PdCu2Sn4 [R-3m] by HSE06 -> electronic density of states near the Fermi level (within about 0.2 eV) 0.332 states/eV per atom, Voigt–Reuss–Hill shear modulus 28.93 GPa, E_VRH 77.51 GPa, stiffness matrix element C11 115.8 GPa, stiffness matrix element C12 74.93 GPa, stiffness matrix element C13 53.27 GPa
InAlSb2 [Pmmn] by BEEF-vdW -> electronic density of states near the Fermi level (within about 0.2 eV) 0.439 states/eV per atom
In2BP2Sb [P3m1] by HSE06 (remark: doubtful) -> electronic density of states near the Fermi level (within about 0.2 eV) 0.130 states/eV per atom
ordered Zr0.5Ti0.5NiGe2 [P4mm] by LDA -> electronic density of states near the Fermi level (within about 0.2 eV) 0.704 states/eV per atom
Ca-Ag-Y compound Ca2AgY [P4mm] by mBEEF -> electronic density of states near the Fermi level (within about 0.2 eV) 1.020 states/eV per atom, mean Fermi speed 2.910 10⁵ m/s
Ti-Ir compound TiIr [Cmmm], +1.5% biaxial strain in the (001) plane, other dimensions held by vdW-DF-C09 -> electronic density of states near the Fermi level (within about 0.2 eV) 0.788 states/eV per atom, mean Fermi speed 3.573 10⁵ m/s, total energy per atom referenced to zero strain 11.83 meV/atom, avg. in-plane stress (+ = tension) 8.363 GPa
PtIrSi [P4/nmm], on the lattice of PtNiSi by r2SCAN+rVV10 -> electronic density of states near the Fermi level (within about 0.2 eV) 0.389 states/eV per atom
Fe-Ni-Al compound FeNiAl2 [P4/mmm], on the lattice of FePdAl2 by PBEsol -> electronic density of states near the Fermi level (within about 0.2 eV) 0.608 states/eV per atom, mean Fermi speed 2.894 10⁵ m/s
Pd-Ni-Ga compound PdNiGa2 [P4/mmm] by vdW-DF-cx -> electronic density of states near the Fermi level (within about 0.2 eV) 0.444 states/eV per atom, mean Fermi speed 6.531 10⁵ m/s
Ta-V-W compound TaVW2 [Imm2], on the lattice of TaNbW2 by HSE06 -> electronic density of states near the Fermi level (within about 0.2 eV) 0.731 states/eV per atom, mean Fermi speed 4.934 10⁵ m/s
Zr-Mo-Al compound Zr4MoAl3 [I4/mmm] by SCAN -> electronic density of states near the Fermi level (within about 0.2 eV) 0.542 states/eV per atom
VMoSi3Ge [Cm], +4.5% biaxial strain in the (100) plane, other dimensions held by vdW-DF2 -> electronic density of states near the Fermi level (within about 0.2 eV) 0.452 states/eV per atom, total energy per atom referenced to zero strain 51.58 meV/atom, avg. in-plane stress (+ = tension) 11.26 GPa
ZrSiNbN3 [P3m1] by PBEsol -> electronic density of states near the Fermi level (within about 0.2 eV) 0.281 states/eV per atom, Voigt–Reuss–Hill shear modulus 160.9 GPa, E_VRH 404.8 GPa, stiffness matrix element C11 464.0 GPa, stiffness matrix element C12 197.9 GPa, stiffness matrix element C13 163.4 GPa
titanium vanadium tungsten nitride (TiVWN3) [P-6] by HSE06 -> electronic density of states near the Fermi level (within about 0.2 eV) 0.048 states/eV per atom
NdScSi [I4/mmm] by PBEsol (remark: doubtful) -> electronic density of states near the Fermi level (within about 0.2 eV) 5.214 states/eV per atom, spin polarization near the Fermi level 91.95 %
Y3GaSe2 [Immm] by PBEsol -> electronic density of states near the Fermi level (within about 0.2 eV) 0.229 states/eV per atom, Voigt–Reuss–Hill shear modulus 45.50 GPa, E_VRH 113.9 GPa, Poisson's ratio (Hill) 0.252, polycrystalline P-wave velocity 4.863 km s⁻¹, isotropic aggregate VS 2.802 km s⁻¹
rubidium potassium calcium oxide (RbKCaO2) [I4mm] by PBEsol+U -> electronic density of states near the Fermi level (within about 0.2 eV) 0.985 states/eV per atom
osmium arsenide (Os3As2) [P-3m1] by r2SCAN+SOC -> electronic density of states near the Fermi level (within about 0.2 eV) 0.709 states/eV per atom
zinc lanthanum silicide (Zn2LaSi2) [P4/mmm] by LDA -> electronic density of states near the Fermi level (within about 0.2 eV) 0.333 states/eV per atom
Sc-Zn-Ag compound ScZnAg2 [P4mm], on the lattice of ScAuAg2 by r2SCAN+SOC -> electronic density of states near the Fermi level (within about 0.2 eV) 0.584 states/eV per atom, mean Fermi speed 4.367 10⁵ m/s
magnesium lutetium nickel phosphide (MgLuNi2P2) [P-3m1] by HSEsol -> electronic density of states near the Fermi level (within about 0.2 eV) 0.220 states/eV per atom
platinum digermanide [Fm-3m] by optB86b-vdW -> electronic density of states near the Fermi level (within about 0.2 eV) 0.430 states/eV per atom, mean Fermi speed 7.427 10⁵ m/s
sodium lithium mercury fluoride (NaLiHgF6) [P312] by r2SCAN -> electronic density of states near the Fermi level (within about 0.2 eV) 1.100 states/eV per atom
PtNi2Ga3 [P4/mmm] by r2SCAN -> electronic density of states near the Fermi level (within about 0.2 eV) 0.415 states/eV per atom